Computed values

At the r²SCAN+rVV10 level, polar orthorhombic (Pca21) Hf0.5Zr0.5O2 with Gd on 6.25% of the cation sites and compensating vacancies on 1.56% of the O sites (clamped to the polar phase's (111) plane at 0% biaxial strain, in its own lowest orientation, one quasi-random Hf15Zr15Gd2O63 cell) (remark: not checked against measurements) shows a shortest pseudocubic lattice parameter of 5.061 Å, a pseudocubic lattice parameter bpc, with apc ≤ bpc ≤ cpc of 5.100 Å and a largest pseudocubic lattice parameter of 5.263 Å.
According to r²SCAN, Hf0.5Zr0.5O2:Al,Ce (P21/c monoclinic), Al on 12.5% and Ce on 6.25% of cation sites, compensating vacancies on 3.12% of O sites (fully relaxed, single Hf13Zr13Al4Ce2O62 SQS) (remark: not checked against measurements) has a shortest pseudocubic lattice parameter of 5.115 Å, a pseudocubic lattice parameter bpc, with apc ≤ bpc ≤ cpc of 5.151 Å and a largest pseudocubic lattice parameter of 5.317 Å.
According to r²SCAN+rVV10, tetragonal (P42/nmc) Hf0.5Zr0.5O2 co-doped with 12.5 at.% Al and 6.25 at.% W (cation basis) (fully relaxed, single Hf13Zr13Al4W2O64 SQS) (remark: not checked against measurements; the tetragonal cell is distorted, and is tetragonal only on average) has a shortest pseudocubic lattice parameter of 5.022 Å, a pseudocubic lattice parameter bpc, with apc ≤ bpc ≤ cpc of 5.035 Å and a largest pseudocubic lattice parameter of 5.215 Å.
At the PBEsol level, the tetragonal polymorph of ZrO2 (P42/nmc) with silicon replacing 6.25% of the host cations (lattice-matched to the polar phase's (111) plane under -2% biaxial strain, own minimum-energy orientation, cation disorder from a single Zr30Si2O64 SQS) (remark: not checked against measurements) shows a shortest pseudocubic lattice parameter of 5.042 Å, a pseudocubic lattice parameter bpc, with apc ≤ bpc ≤ cpc of 5.042 Å and a largest pseudocubic lattice parameter of 5.224 Å.
According to PBEsol, Pbca-ZrO2 (antipolar orthorhombic polymorph) (pinned to the (111) surface mesh of the polar phase at 0% biaxial strain, own lowest-energy film orientation) (remark: not checked against measurements) has a shortest pseudocubic lattice parameter of 5.032 Å, a pseudocubic lattice parameter bpc, with apc ≤ bpc ≤ cpc of 5.072 Å and a largest pseudocubic lattice parameter of 5.252 Å.
At the PBEsol level, polar orthorhombic (Pca21) Hf0.5Zr0.5O2 with Ge on 6.25% of the cation sites (lattice-matched to the polar phase's (111) plane under +1% biaxial strain, own minimum-energy orientation, cation disorder from a single Hf15Zr15Ge2O64 SQS) (remark: not checked against measurements) shows a shortest pseudocubic lattice parameter of 5.025 Å, a pseudocubic lattice parameter bpc, with apc ≤ bpc ≤ cpc of 5.052 Å and a largest pseudocubic lattice parameter of 5.298 Å.
According to r²SCAN, monoclinic (P21/c) Hf0.5Zr0.5O2 with Al on 6.25% of the cation sites and compensating vacancies on 1.56% of the O sites (clamped to the polar phase's (001) plane at -2% biaxial strain, in its own lowest orientation, one quasi-random Hf15Zr15Al2O63 cell) (remark: not checked against measurements) has a shortest pseudocubic lattice parameter of 4.929 Å, a pseudocubic lattice parameter bpc, with apc ≤ bpc ≤ cpc of 5.155 Å and a largest pseudocubic lattice parameter of 5.366 Å.
According to LDA, monoclinic (P21/c) HfO2 with uncompensated vacancies on 3.12% of the O sites (clamped to the polar phase's (111) plane at -2% biaxial strain, in its own lowest orientation, Hf32O62 cell) (remark: not checked against measurements; the monoclinic phase is strongly distorted) has a shortest pseudocubic lattice parameter of 4.977 Å, a pseudocubic lattice parameter bpc, with apc ≤ bpc ≤ cpc of 5.095 Å and a largest pseudocubic lattice parameter of 5.268 Å.